transition-state theory on HSE06-D3(BJ)//r2SCAN+rVV10 run on OH-terminated α-quartz SiO₂(0001) (geminal silanols, 9.7 OH/nm²), etch step (*O)Si(OH)3 + H2O(g) → *OH + Si(OH)4(g) (H2O breaking the last Si-O back bond; once the site has reacted with 1 H2O), A_cell = 1.44 nm² (remark: r2SCAN+rVV10 missed its lab check on barriers; a higher saddle may lie on the way; the products lie above the transition state) finished: log10 of the reaction rate per free site in s⁻¹ from the gas phase at 1 Torr and 25 °C = -13.7, log10 of the reaction rate per free site in s⁻¹ from the gas phase at 1 Torr and 250 °C = -7.3, log10 of the reaction rate per free site in s⁻¹ from the gas phase at 1 Torr and 600 °C = -3.8, log10 of the rate constant in s⁻¹ for passage from the adsorbed state through the TS at 25 °C = -12.6, log10 of the rate constant in s⁻¹ for passage from the adsorbed state through the TS at 250 °C = -2.0, log10 of the rate constant in s⁻¹ for passage from the adsorbed state through the TS at 600 °C = 3.6
transition-state theory on r2SCAN+rVV10 run on GaAs (001) (clean, c(4x4) beta reconstruction), reaction Zn(CH3)2(g) → ZnCH3* + CH3* (dissociative adsorption) at the two atoms of one dimer (bare As and bare As), mid-block dimer, 1.28 nm² periodic cell (remark: this method missed its lab check on barriers; other bonds change too) finished: log10 of the reaction rate per free site in s⁻¹ from the gas at 1 Torr and 400 °C = -3.9, log10 of the reaction rate per free site in s⁻¹ from the gas at 1 Torr and 550 °C = -2.7, log10 of the reaction rate per free site in s⁻¹ from the gas at 1 Torr and 700 °C = -1.9, common logarithm of the rate constant in s⁻¹ for the adsorbed reactant to cross the barrier at 400 °C = 3.6, common logarithm of the rate constant in s⁻¹ for the adsorbed reactant to cross the barrier at 550 °C = 5.3, common logarithm of the rate constant in s⁻¹ for the adsorbed reactant to cross the barrier at 700 °C = 6.5
transition-state theory on r2SCAN+rVV10 run on β-phase Si₃N₄(0001) with mixed surface termination, 6.0 NH₂ plus 6.0 NH per nm², etch step (*N)2(*NH)SiF + H2O(g) → (*N)(*NH)SiF(OH) + *NH (H2O breaking the Si-N back bond (to *N)), 1.50 nm² slab cell (remark: this method missed its lab check on barriers; a lower path may exist) finished: log10 of the reaction rate per free site (s⁻¹) from the gas at 1 Torr and 25 °C = -32.9, log10 of the reaction rate per free site (s⁻¹) from the gas at 1 Torr and 250 °C = -18.1, log10 of the reaction rate per free site (s⁻¹) from the gas at 1 Torr and 600 °C = -10.1, lg(k/s⁻¹) at 25 °C, reactant already adsorbed = -29.8, lg(k/s⁻¹) at 250 °C, reactant already adsorbed = -12.3, lg(k/s⁻¹) at 600 °C, reactant already adsorbed = -3.0
transition-state theory on HSE06-D3(BJ)//r2SCAN+rVV10 run on otherwise Cl-terminated Si(001)-(2×1), reaction SiH3CH3(g) → SiH2CH3* + H* (dissociative adsorption) at the two atoms of one dimer (bare Si and bare Si), in-plane supercell area 2.36 nm² (remark: r2SCAN+rVV10 missed its lab check on barriers) finished: log10 of the reaction rate per free site in s⁻¹ from the gas at 1 Torr and 800 °C = 4.3, log10 of the reaction rate per free site in s⁻¹ from the gas at 1 Torr and 1000 °C = 4.0, common logarithm of the rate constant in s⁻¹ for the adsorbed reactant to cross the barrier at 400 °C = 10.4, common logarithm of the rate constant in s⁻¹ for the adsorbed reactant to cross the barrier at 600 °C = 10.9, common logarithm of the rate constant in s⁻¹ for the adsorbed reactant to cross the barrier at 800 °C = 11.2, common logarithm of the rate constant in s⁻¹ for the adsorbed reactant to cross the barrier at 1000 °C = 11.4
transition-state theory on r2SCAN+rVV10 run on H-covered Si(001)-2×1, reaction GeCl2(g) + H* → GeHCl2* (insertion in a surface bond) at a surface Ge atom next to Si, 2.36 nm² cell (remark: not checked against measurements) finished: log10 of the reaction rate per free site (s⁻¹) from the gas phase at 1 Torr and 400 °C = -3.2, log10 of the reaction rate per free site (s⁻¹) from the gas phase at 1 Torr and 600 °C = -2.2, log10 of the reaction rate per free site (s⁻¹) from the gas phase at 1 Torr and 800 °C = -1.4, log10 of the reaction rate per free site (s⁻¹) from the gas phase at 1 Torr and 1000 °C = -0.9, lg(k/s⁻¹) for passage over the barrier from the adsorbed state at 400 °C = 3.6, lg(k/s⁻¹) for passage over the barrier from the adsorbed state at 600 °C = 5.6
transition-state theory on ωB97M-V//r2SCAN+rVV10 run on bilayer-stepped 4H-SiC(0001̄):H surface, reaction SiH4(g) + H* → SiH3* + H2(g) (exchange with a surface group; the molecule's Si atom gives one of its own H atoms to the leaving group, and takes the surface's) at a surface Si atom at a step's edge, in-plane supercell area 2.62 nm² (remark: not checked against measurements) finished: log10 of the reaction rate per free site in s⁻¹ from the gas at 1 Torr and 1100 °C = -2.6, log10 of the reaction rate per free site in s⁻¹ from the gas at 1 Torr and 1350 °C = -1.2, log10 of the reaction rate per free site in s⁻¹ from the gas at 1 Torr and 1600 °C = -0.2
transition-state theory on r2SCAN+rVV10 run on otherwise H-covered Ge(001)-2×1, reaction Si2H6(g) → Si2H5* + H* (dissociative adsorption) at the two atoms of one dimer (bare Ge and bare Ge), 2.56 nm² cell (remark: this method missed its lab check on barriers) finished: log10 of the reaction rate per free site in s⁻¹ from the gas at 1 Torr and 300 °C = 1.4, log10 of the reaction rate per free site in s⁻¹ from the gas at 1 Torr and 400 °C = 1.5, log10 of the reaction rate per free site in s⁻¹ from the gas at 1 Torr and 500 °C = 1.5, common logarithm of the rate constant in s⁻¹ for the adsorbed reactant to cross the barrier at 300 °C = 8.2, common logarithm of the rate constant in s⁻¹ for the adsorbed reactant to cross the barrier at 400 °C = 8.8, common logarithm of the rate constant in s⁻¹ for the adsorbed reactant to cross the barrier at 500 °C = 9.2
transition-state theory on r2SCAN+rVV10 run on Ru(0001) at zero adsorbate coverage, etch step HF(g) → F (on 3 Ru) + H (on 3 Ru) (HF breaking its H-F bond), 1.01 nm² slab cell (remark: not checked against measurements) finished: log10 of the reaction rate per free site (s⁻¹) from the gas at 1 Torr and 25 °C = 4.5, log10 of the reaction rate per free site (s⁻¹) from the gas at 1 Torr and 250 °C = 4.0, log10 of the reaction rate per free site (s⁻¹) from the gas at 1 Torr and 600 °C = 3.9, lg(k/s⁻¹) at 25 °C, reactant already adsorbed = 8.4, lg(k/s⁻¹) at 250 °C, reactant already adsorbed = 9.9, lg(k/s⁻¹) at 600 °C, reactant already adsorbed = 10.8
transition-state theory on RPBE//r2SCAN+rVV10 run on H-covered GaN(0001)-2×2 with N adatoms, reaction GeH4(g) + H* → GeH3* + H2(g) (exchange with a surface group; the molecule's H atom bonds to the surface group's H atom, and the rest of the molecule stays on the surface) at a surface N adatom, 1.05 nm² cell (remark: not checked against measurements) finished: log10 of the reaction rate per free site in s⁻¹ from the gas at 1 Torr and 700 °C = -7.5, log10 of the reaction rate per free site in s⁻¹ from the gas at 1 Torr and 900 °C = -5.7, log10 of the reaction rate per free site in s⁻¹ from the gas at 1 Torr and 1100 °C = -4.3
transition-state theory on RPBE//r2SCAN+rVV10 run on hydroxylated hexagonal La₂O₃(0001) surface with 10.0 OH/nm², reaction O-Hf(NEtMe)3* + H2O → O-Hf(NEtMe)2(OH)* + HNEtMe (co-reactant's ligand exchange; following O-H* + Hf(NEtMe)4 → O-Hf(NEtMe)3* + HNEtMe; the grafted Hf is bonded to one O and one OH of the surface), in-plane supercell area 1.20 nm² (remark: r2SCAN+rVV10 missed its lab check on barriers; the barrier may be largely the molecule's release from another site) finished: log10 of the reaction rate per free site in s⁻¹ from the gas at 1 Torr and 400 °C = 0.5, common logarithm of the rate constant in s⁻¹ for the adsorbed reactant to cross the barrier at 100 °C = 7.9, common logarithm of the rate constant in s⁻¹ for the adsorbed reactant to cross the barrier at 200 °C = 8.9, common logarithm of the rate constant in s⁻¹ for the adsorbed reactant to cross the barrier at 300 °C = 9.6
transition-state theory on RPBE//r2SCAN+rVV10 run on fluorinated α-Al₂O₃(0001) with 15.3×10¹⁴ F/cm², ligand transfer F* + AlCl(CH3)2 → Cl* + AlF(CH3)2, which hands Cl to a top Al atom (originally bonded to 3 O and 3 F; already with 2 Cl in place of as many F), 1.37 nm² slab cell (remark: r2SCAN+rVV10 missed its lab check on barriers; a lower path may exist; a surface atom is also pulled from its site; the products lie above the transition state) finished: log10 of the reaction rate per free site (s⁻¹) from the gas at 1 Torr and 150 °C = -25.4, log10 of the reaction rate per free site (s⁻¹) from the gas at 1 Torr and 250 °C = -20.5, log10 of the reaction rate per free site (s⁻¹) from the gas at 1 Torr and 350 °C = -17.2